Calculated properties

Q: What does DFT-PBEsol give for the band of the O-H stretch of hydrogen-bonded OH bonded to Si (the higher in wavenumber of 2 such; one mode per cell) at the reacting site before the step O-H* + SiH3(NiPr2) → O-SiH3* + HNiPr2 on amorphous SiO$_2$ slab bearing 4.1 OH per square nanometer of surface (1.5 nm² surface cell) (remark: not checked against measurements; one small patch, and a learned potential made the glass)?
A: The surface-normal component of the infrared intensity per cell is 1.4 km/mol.